First-principles data

* Pd at the Σ5 (001) twist grain boundary in fcc Rh, one solute atom per 0.72 nm²: RPBE (remark: the same calculation in r2SCAN missed its lab check) E$_{seg}$,min (from a bulk Rh substitutional site, negative if bound) -0.35 eV